Computed values

Compound, Symmetry, System, Method, Remark, Highest-frequency Γ mode without LO–TO splitting [cm⁻¹]
GaAlNP, #156, "(0001) plane strained biaxially by +1.6%, remaining dimensions unchanged", SevenNet-l3i5 (machine-learned potential), without LO-TO splitting, 609
silver copper sulfide, #63, "(001) biaxial strain, ε = +3%", PET-OMat-S (machine-learned potential), without LO-TO splitting, 307
ordered CdS0.5Se0.5, #123, uniaxially strained by -0.8% along [001], MACE-MPA-0 (machine-learned potential), without LO-TO splitting, 196
FeMn2Ni, #123, -, PET-OMat-S (machine-learned potential), not the ground state; without LO-TO splitting, 274